DFT results

P on Si's site near the interface of SiO2 on Si0.75Ge0.25(001) strained to Si, 1.1 Å deep in the a-SiO2 layer measured from interface 1, bonded to 4 O / DFT-r2SCAN (remark: one site in one model; the same calculation in HSE06 missed its lab check) / effective Hubbard correlation energy U of the defect at charge 0 -1.45 eV
near-interface H interstitial in the o-Hf0.5Zr0.5O2(100)/a-Al2O3 stack, z = 5.4 Å into a-Al2O3 (z = 0 at interface 2), nearest bonded atoms 1 O at q = +1 and 2 Al at q = -1 / DFT-r2SCAN (remark: one site in one model; its depth differs with its charge; the same calculation in HSE06 missed its lab check) / effective Hubbard correlation energy U of the defect at charge 0 -3.04 eV
an N vacancy near the interface of Al2SiO5 on GaN(0001), 1.5 Å into the GaN from interface 1, the Ga face, (0001), of GaN against Al2SiO5, at a site bonded to 4 Ga / HISS (remark: one site in one model; the defect moves or rebonds away from this site; includes a wider rearrangement of the stack; not converged with the cell's size; the same calculation in HSE06 missed its lab check) / effective Hubbard correlation energy U of the defect at charge +2 -0.54 eV / effective Hubbard correlation energy U of the defect at charge +1 1.38 eV
vacant Si site near the interface of SiO2 on 4H-SiC(11-20), at a depth of 6.8 Å in the 4H-SiC from interface 1, site bound to 4 C / HISS (remark: one site in one model; the defect moves or rebonds away from this site; the same calculation in HSE06 missed its lab check) / effective Hubbard correlation energy U of the defect at charge +1 1.03 eV / effective Hubbard correlation energy U of the defect at charge 0 -0.25 eV / effective Hubbard correlation energy U of the defect at charge -1 0.80 eV